{"formula": "BaCu2Te2", "sg": "Pnma", "case": "Sb substituting for Te (site 1 of 2), 1 in 16", "xc": "hybrid DFT (HSE06)", "calculated widest DOS gap near the Fermi level E_F [eV]": 1.058, "calculated HOMO-LUMO gap [eV]": 0.000}
{"formula": "TiTaC2", "sg": "#166", "case": "Mn-for-Ta substitution (site 1 of 2), 8.33% Mn substitution", "xc": "DFT (PBEsol)", "unit cell dimension a [Å]": 3.086, "lattice constant c [Å]": 60.29, "average bond length at the dopant site (6 nearest neighbors) [Å]": 2.140, "per-atom volume change ΔV/V_0 [%]": -0.877}
{"formula": "LaYMg4Cd2", "sg": "P4/mmm", "xc": "hybrid DFT (HSE06)", "density of states N(E) averaged over approximately E_F ± 0.4 eV [states/eV per atom]": 0.375, "G_H [GPa]": 26.95, "polycrystalline Young's modulus (Hill) [GPa]": 67.12, "C11 [GPa]": 86.91, "C12 [GPa]": 14.56, "C13 [GPa]": 32.09}
{"formula": "Sc3RhNi2(110) surface", "sg": "#123", "case": "4.4 Å thick film", "xc": "DFT (r2SCAN)", "mean nearest-neighbour distance [Å]": 2.510, "distance between the top and bottom atomic planes of the slab [Å]": 2.370, "shortest nearest-neighbor distance [Å]": 2.480}
{"formula": "CaLa4Zn5(110) surface", "sg": "#123", "case": "5.2 Å thick film", "xc": "r2SCAN+SOC", "E_vac − E_F [eV]": 2.82}
{"formula": "Cu5Al2(10-11) surface", "sg": "#166", "case": "11.5 Å thick film", "xc": "DFT (r2SCAN)", "mean nearest-neighbour distance [Å]": 2.479, "distance between the top and bottom atomic planes of the slab [Å]": 10.48, "shortest nearest-neighbor distance [Å]": 2.430}
{"formula": "FeCoPd6", "sg": "#123", "xc": "mBEEF", "density of states N(E) averaged over approximately E_F ± 0.4 eV [states/eV per atom]": 0.872, "spin polarization near E_F [%]": -53.35, "maximum site-projected spin moment [μB]": 3.512}
{"formula": "FrOsF6", "sg": "R-3", "xc": "HSEsol", "magnetic moment per atom [Bohr magnetons per atom]": 0.38}
{"formula": "Fr2SnI4", "case": "(100) film, about 9 Å thick (on the ordered crystal's own axes)", "xc": "hybrid DFT (HSE06)", "calculated energy gap [eV]": 1.69}
{"formula": "TiTaFeCo", "sg": "F-43m", "case": "(110) surface, 8.4 Å film", "xc": "MACE-MPA-0 (machine-learned potential)", "surface energy per unit area [J m-2]": 2.09}
{"formula": "BaVS2O8", "sg": "#148", "case": "W-for-vanadium substitution, 1 out of 4", "xc": "DFT (r2SCAN)", "substitution energy [eV]": 6.56}
{"formula": "BeTi", "sg": "Pm-3m", "case": "Zr substituting for Ti, 1 in 32", "xc": "r2SCAN+rVV10", "calculated HOMO-LUMO gap [eV]": 0.000}